First-principles data

Within LAK, Ti2FeIr2PdAl2 (P-4m2) is found to have a DOS within ~0.2 eV of E_F of 0.410 states/eV per atom, a DOS spin polarization near E_F of 20.76 % and a highest spin magnetic moment among all atomic sites of 1.945 μB.
Within LDA+SOC, TaMoVCrC2 (No. 99) (under uniaxial strain of -2% in the [110] direction) is found to have a theoretical band-gap energy of 0.0 eV.
CaFe2Al3 (P4/mmm) (on the lattice of CaRu2Al3) was studied in TM, where its net magnetization equals 0.6 μ_B/atom.
Within r²SCAN+rVV10, TiNbMoZn (No. 99) (under uniaxial strain of -1% in the [001] direction) is found to have a DOS within ~0.2 eV of E_F of 0.796 states/eV per atom, a mean Fermi velocity ⟨v_F⟩ of 2.978 10⁵ m/s, a strain energy per atom of 0.779 meV/atom and a uniaxial stress σ (positive in tension) of -1.762 GPa.